{"formula": "Cu₂O(100) model of the Cu native oxide, with 5.6 bridging OH sites per nm²", "case": "reaction O-H* + MoOCl4 → O-MoOCl3* + HCl, 1.43 nm² cell, gas at 10 Pa", "xc": "transition-state theory on optB88-vdW//r2SCAN+rVV10", "remark": "r2SCAN+rVV10 missed its lab check on sticking probabilities; a spin crossing wasn't calculated; an electron probably moves on adsorption; with estimated vibrations", "base-10 logarithm of the per-site net rate in s⁻¹ at 150 °C, assuming no competing reactions": 4.2, "base-10 logarithm of the per-site net rate in s⁻¹ at 250 °C, assuming no competing reactions": 4.2, "base-10 logarithm of the per-site net rate in s⁻¹ at 350 °C, assuming no competing reactions": 4.1, "base-10 logarithm of the per-site net rate in s⁻¹ at 450 °C, assuming no competing reactions": 4.1}
{"formula": "bare Ru(0001) slab", "case": "reaction Ru(tmm)(CO)3 → Ru(tmm)(CO)2* + CO* (Ru(tmm)(CO)3 = tricarbonyl(trimethylenemethane)ruthenium) at a full inhibitor layer of aniline (bound by aniline → C6H6N* + ½ H2; 1.9 per nm²), 1.57 nm² cell, gas at 10 Pa", "xc": "transition-state theory on rev-vdW-DF2//r2SCAN+rVV10", "remark": "not checked against measurements; the product can fall back, so it assumes a further step that takes 1 s; with estimated vibrations", "base-10 logarithm of the per-site net rate in s⁻¹ at 150 °C, assuming no competing reactions": 2.8, "base-10 logarithm of the per-site net rate in s⁻¹ at 250 °C, assuming no competing reactions": 2.2, "base-10 logarithm of the per-site net rate in s⁻¹ at 350 °C, assuming no competing reactions": 1.9}
{"formula": "bare Mo(110) slab", "case": "reaction [C5H7O2]* + MoCp2H2 → H* + [C5H7O2]MoH(C5H5)2* (MoCp2H2 = bis(cyclopentadienyl)dihydridomolybdenum) at a full inhibitor layer of acetylacetone (enol) (bound by Hacac → C5H7O2* + ½ H2; 3.3 per nm²), less one molecule per cell,, 1.54 nm² cell, gas at 10 Pa", "xc": "transition-state theory on rev-vdW-DF2//r2SCAN+rVV10", "remark": "not checked against measurements; from a constrained structure, not a true saddle; the final products' energy is unknown; with estimated vibrations", "base-10 logarithm of the per-site net rate in s⁻¹ at 150 °C, assuming no competing reactions": -52.3, "base-10 logarithm of the per-site net rate in s⁻¹ at 250 °C, assuming no competing reactions": -42.5, "base-10 logarithm of the per-site net rate in s⁻¹ at 350 °C, assuming no competing reactions": -35.9}
{"formula": "amorphous SiO2 with 4.1 OH per nm²", "case": "reaction O-H* + RuO4 → O-RuO3(OH)* at a full inhibitor layer of HCOOH (bound by HCOOH + OH* → CHO2* + H2O; 4.1 per nm²), less one molecule per cell,, 1.45 nm² cell, gas at 10 Pa", "xc": "transition-state theory on r2SCAN+rVV10", "remark": "not checked against measurements; one patch of a glass that a learned potential made; the product can fall back, so it assumes a further step that takes 1 s; the slab has a lower form; with estimated vibrations", "base-10 logarithm of the per-site net rate in s⁻¹ at 150 °C, assuming no competing reactions": -22.2, "base-10 logarithm of the per-site net rate in s⁻¹ at 250 °C, assuming no competing reactions": -20.3, "base-10 logarithm of the per-site net rate in s⁻¹ at 350 °C, assuming no competing reactions": -18.9}
{"formula": "a-Ta₂O₅ (4.7 OH/nm²)", "case": "reaction O-H* + Mo(cht)(CO)3 → O-Mo(CO)3(cht·H)* (Mo(cht)(CO)3 = tricarbonyl(cycloheptatriene)molybdenum), 1.27 nm² cell, gas at 10 Pa", "xc": "transition-state theory on rev-vdW-DF2//r2SCAN+rVV10", "remark": "this method missed its lab check on sticking probabilities; one patch of a glass that a learned potential made; the product can fall back, so it assumes a further step that takes 1 s; the saddle may be that of another motion; the slab has a lower form; with estimated vibrations", "base-10 logarithm of the per-site net rate in s⁻¹ at 150 °C, assuming no competing reactions": -6.4, "base-10 logarithm of the per-site net rate in s⁻¹ at 250 °C, assuming no competing reactions": -8.0, "base-10 logarithm of the per-site net rate in s⁻¹ at 350 °C, assuming no competing reactions": -9.2, "base-10 logarithm of the per-site net rate in s⁻¹ at 450 °C, assuming no competing reactions": -10.0}
{"formula": "a-HfO₂ (6.7 OH/nm²)", "case": "reaction O-[C3H9Si]* + HfCl4 → O-HfCl3* + [C3H9Si]Cl at a full inhibitor layer of (dimethylamino)trimethylsilane (bound by SiMe3(NMe2) + H* → SiC3H9* + C2H7N; 2.5 per nm²), less one molecule per cell,, 1.19 nm² cell, gas at 10 Pa", "xc": "transition-state theory on r2SCAN+rVV10", "remark": "not checked against measurements; one patch of a glass that a learned potential made; with estimated vibrations", "base-10 logarithm of the per-site net rate in s⁻¹ at 150 °C, assuming no competing reactions": -14.6, "base-10 logarithm of the per-site net rate in s⁻¹ at 250 °C, assuming no competing reactions": -9.3, "base-10 logarithm of the per-site net rate in s⁻¹ at 350 °C, assuming no competing reactions": -5.7}
{"formula": "bare W(110) slab", "case": "reaction Ru(tmm)(CO)3 → C7H5O3Ru* + H* (by C-H scission; Ru(tmm)(CO)3 = tricarbonyl(trimethylenemethane)ruthenium) at a full inhibitor layer of butanethiol (bound by BuSH → C4H9* + S* + ½ H2; 2.7 per nm²), 1.48 nm² cell, gas at 10 Pa", "xc": "transition-state theory on rev-vdW-DF2//r2SCAN+rVV10", "remark": "not checked against measurements; an unconfirmed saddle; assumes that the H is carried off; the inhibitors move aside, over an unknown barrier; with estimated vibrations", "base-10 logarithm of the per-site net rate in s⁻¹ at 150 °C, assuming no competing reactions": -8.4, "base-10 logarithm of the per-site net rate in s⁻¹ at 250 °C, assuming no competing reactions": -7.4, "base-10 logarithm of the per-site net rate in s⁻¹ at 350 °C, assuming no competing reactions": -6.7}
{"formula": "bare Pt(111) slab", "case": "reaction HfCl4 → HfCl3* + Cl* at a full inhibitor layer of 3-hexyne (bound by hexyne → C6H9* + ½ H2; 3.0 per nm²), less one molecule per cell,, 1.67 nm² cell, gas at 10 Pa", "xc": "transition-state theory on rev-vdW-DF2//r2SCAN+rVV10", "remark": "not checked against measurements; the product can fall back, so it assumes a further step that takes 1 s; with estimated vibrations", "base-10 logarithm of the per-site net rate in s⁻¹ at 150 °C, assuming no competing reactions": -4.7, "base-10 logarithm of the per-site net rate in s⁻¹ at 250 °C, assuming no competing reactions": -6.1, "base-10 logarithm of the per-site net rate in s⁻¹ at 350 °C, assuming no competing reactions": -7.1}